Computed values

* aqueous [TiO(C₂H₃O₂)(OH)₂(H₂O)₂]⁻ ion, distorted octahedral, singlet, ligand bound by 1 carboxyl O; ligand, in any protonation state: acetate: B3LYP-D4/C-PCM with no outer waters highest harmonic vibrational frequency 3820 cm-1
* aqueous [Si(C6H4O2)(OH)3]⁻, trigonal bipyramidal, singlet, ligand bound by 2 phenolic O; ligand, in any protonation state: catecholate: B3LYP-D4/C-PCM with no outer waters highest harmonic vibrational frequency 3839 cm-1
* aqueous [CoF₃(OH)(H₂O)₂]⁻ ion, octahedral, singlet: B3LYP-D4/C-PCM with no outer waters (remark: a species may have a lower form) highest harmonic vibrational frequency 3791 cm-1
* [In(C₃H₅NO₂S)(H₂O)₄]⁺(aq), distorted octahedral, singlet, ligand bound by 1 amine N and 1 thiol S; ligand, in any protonation state: L-cysteinate: B3LYP-D4/C-PCM with no outer waters highest harmonic vibrational frequency 3804 cm-1
* aqueous species Cu(SO₄)(OH)²⁻, linear, singlet, ligand bound by 1 sulfuryl O; ligand, in any protonation state: sulfate: B3LYP-D4/C-PCM with no outer waters highest harmonic vibrational frequency 3796 cm-1
* aqueous [MoCl(OH)₃(H₂O)₂]⁻ ion, octahedral, quartet: B3LYP-D4/C-PCM with no outer waters (remark: a structure keeps a stray imaginary mode) highest harmonic vibrational frequency 3814 cm-1
* [Sn(C₂H₄O₂)(OH)(H₂O)₂]⁺(aq), distorted seesaw, singlet, ligand bound by 1 carboxyl O, protonated at carboxyl O; ligand, in any protonation state: acetate: B3LYP-D4/C-PCM with no outer waters highest harmonic vibrational frequency 3817 cm-1
* aqueous species Ti(C₄H₃O₆)(OH)₃(H₂O)²⁻, distorted octahedral, singlet, ligand bound by 1 alcohol O and 1 carboxyl O, protonated at alcohol O; ligand, in any protonation state: L-tartrate: B3LYP-D4/C-PCM with no outer waters highest harmonic vibrational frequency 3821 cm-1
* [WO(HO₂)(H₂O₂)(O₂)(OH)]⁰(aq), roughly pentagonal bipyramidal, singlet, ligand bound by 3 O and 2 OH, protonated at O and coordinated O ×2; ligand, in any protonation state: peroxide: B3LYP-D4/C-PCM with no outer waters highest harmonic vibrational frequency 3777 cm-1
* aqueous [Hg(C3H4N2)(OH)(H2O)]⁺, T-shaped, singlet, ligand bound by 1 ring N, protonated at ring N; ligand, in any protonation state: pyrazole: B3LYP-D4/C-PCM with no outer waters highest harmonic vibrational frequency 3841 cm-1
* aqueous [Ru(H2P2O7)(H2O)5]⁺, octahedral, doublet, ligand bound by 1 phosphoryl O, protonated at phosphoryl O ×2; ligand, in any protonation state: pyrophosphate: B3LYP-D4/C-PCM with no outer waters highest harmonic vibrational frequency 3782 cm-1
* aqueous species SiO₂(C₆H₅O)(OH)²⁻, tetrahedral, singlet, ligand bound by 1 phenolic O; ligand, in any protonation state: phenolate: B3LYP-D4/C-PCM with no outer waters highest harmonic vibrational frequency 3814 cm-1